Q: What does DFT-PBE give for Fe7Co4Ni3 [P4/mmm] (-2.25% uniaxial strain along [001])?
A: The magnetization M is 1.97 μ_B/atom.